Calculated properties

BaNi2Sb2 (P21/m, no. 11) by DFT-r2SCAN → wavelength of the reflectance dip 540 nm, reflectance at the dip minimum 31 %
RuRhGaSi (F-43m, no. 216) by DFT-r2SCAN → wavelength of the reflectance dip 560 nm, reflectance at the dip minimum 45 %
Sr2LaSe3 (C2/m, no. 12) by r²SCAN+rVV10 → wavelength of the reflectance dip 750 nm, reflectance at the dip minimum 7 %
SrMgRh2Ga2 (P-3m1) by DFT-r2SCAN → wavelength of the reflectance dip 670 nm, reflectance at the dip minimum 55 %
Ti2Ni2Pt2ZnAl (P-4m2, no. 115) by DFT-r2SCAN → wavelength of the reflectance dip 490 nm, reflectance at the dip minimum 45 %
Sc3FeZn2 (P4/mmm, no. 123) by DFT-r2SCAN → wavelength of the reflectance dip 650 nm, reflectance at the dip minimum 41 %
Ti3BBi (Cmcm, no. 63) by DFT-r2SCAN → wavelength of the reflectance dip 430 nm, reflectance at the dip minimum 43 %
Nb2Pd3Pt4 (C2/m, no. 12) by DFT-r2SCAN → wavelength of the reflectance dip 580 nm, reflectance at the dip minimum 56 %
LaPt4Au (F-43m, no. 216) by DFT-r2SCAN → wavelength of the reflectance dip 600 nm, reflectance at the dip minimum 47 %
LiAgBr3 (Cc, no. 9) by r²SCAN+rVV10 → wavelength of the reflectance dip 400 nm, reflectance at the dip minimum 3 %
La6Rh2IrN (R3) by DFT-r2SCAN → wavelength of the reflectance dip 460 nm, reflectance at the dip minimum 44 %
Y3Pt2ZnIn3 (P-62m, no. 189) by DFT-r2SCAN → wavelength of the reflectance dip 420 nm, reflectance at the dip minimum 46 %
TiCuAgZn (F-43m, no. 216) by DFT-r2SCAN → wavelength of the reflectance dip 410 nm, reflectance at the dip minimum 35 %
LaAu2Zn6 (P4/mmm) by DFT-r2SCAN → wavelength of the reflectance dip 700 nm, reflectance at the dip minimum 60 %
BaOs2P2 (I4/mmm, no. 139) by DFT-r2SCAN → wavelength of the reflectance dip 420 nm, reflectance at the dip minimum 34 %
LaTe3 (Cmcm, no. 63) by r²SCAN+rVV10 → wavelength of the reflectance dip 450 nm, reflectance at the dip minimum 27 %
Y4Rh7As6 (Im-3m, no. 229) by DFT-r2SCAN → wavelength of the reflectance dip 710 nm, reflectance at the dip minimum 47 %
Pt2AlSn4 (R-3m, no. 166) by DFT-r2SCAN → wavelength of the reflectance dip 650 nm, reflectance at the dip minimum 61 %
Er5Ge3C (P63/mcm, no. 193) by DFT-r2SCAN → wavelength of the reflectance dip 650 nm, reflectance at the dip minimum 40 %
Ba2CaPd4Sb3 (P-4m2, no. 115) by r²SCAN+rVV10 → wavelength of the reflectance dip 520 nm, reflectance at the dip minimum 33 %
beta-ErH2 (Fm-3m) by DFT-r2SCAN → wavelength of the reflectance dip 660 nm, reflectance at the dip minimum 1 %
VW5Ir6 (Immm, no. 71) by DFT-r2SCAN → wavelength of the reflectance dip 580 nm, reflectance at the dip minimum 55 %
LiCaGe2 (Pnma, no. 62) by DFT-r2SCAN → wavelength of the reflectance dip 630 nm, reflectance at the dip minimum 33 %
Ir2CrGa (P4/mmm, no. 123) by DFT-r2SCAN → wavelength of the reflectance dip 540 nm, reflectance at the dip minimum 52 %
Sc6Pd5Cu (Immm, no. 71) by DFT-r2SCAN → wavelength of the reflectance dip 440 nm, reflectance at the dip minimum 22 %
SnAsSe4 (C2/m, no. 12) by r²SCAN+rVV10 → wavelength of the reflectance dip 650 nm, reflectance at the dip minimum 30 %
ZnAlCr4S8 (F-43m, no. 216) by DFT-r2SCAN → wavelength of the reflectance dip 410 nm, reflectance at the dip minimum 24 %
BaRhGa6 (P4/mmm, no. 123) by DFT-r2SCAN → wavelength of the reflectance dip 460 nm, reflectance at the dip minimum 50 %
HfRu3Al2 (P4/mmm) by DFT-r2SCAN → wavelength of the reflectance dip 690 nm, reflectance at the dip minimum 35 %
Pd2Au3Zn4 (C2/m, no. 12) by DFT-r2SCAN → wavelength of the reflectance dip 400 nm, reflectance at the dip minimum 39 %
Sr2Zn3AlGe4 (P-4m2) by DFT-r2SCAN → wavelength of the reflectance dip 700 nm, reflectance at the dip minimum 47 %
Fe2CrGa (F-43m, no. 216) by DFT-r2SCAN → wavelength of the reflectance dip 490 nm, reflectance at the dip minimum 45 %